Within r²SCAN, zinc monoxide (space group P63mc) (WZ phase, relaxed shear along [1-100] on (0001), constant P = −2 GPa, τ and γ referenced to the hydrostatic state) is found to have a strain perpendicular to the slip plane at a shear strain of 21% of 0.4 %, a strain perpendicular to the slip plane at a shear strain of 24.5% of 0.4 %, a strain perpendicular to the slip plane at a shear strain of 28% of 0.4 %, a strain perpendicular to the slip plane at a shear strain of 31.5% of 0.4 %, a strain perpendicular to the slip plane at a shear strain of 33.3% of 0.4 % and a strain perpendicular to the slip plane at a shear strain of 35% of 0.3 %.